Within DFT-r2SCAN, PbNiK2O4 (space group P2/m) (spin-polarized, FM) is found to have a maximum site-projected spin moment of 1.677 Bohr magnetons.